{"formula": "orthorhombic barium metatitanate", "sg": "Amm2", "expt.": "BaTiO3 (tetragonal, P4mm): band gap 3.3 eV", "xc": "HSE06", "calculated largest Eg near the Fermi energy [eV]": 3.589, "calculated electronic gap between occupied and empty levels [eV]": 3.589}
{"formula": "monoclinic stannous sulfide", "sg": "P21/m", "expt.": "SnS (α, herzenbergite): band gap 1.1 eV (bulk)", "xc": "HSE06", "calculated largest Eg near the Fermi energy [eV]": 0.666, "calculated electronic gap between occupied and empty levels [eV]": 0.666}